Calculated properties

Calculations on tetragonal FeNi$_{2}$ (I4/mmm) with SevenNet-l3i5 (machine-learned potential) yield a volume of 11.4 Å³/atom.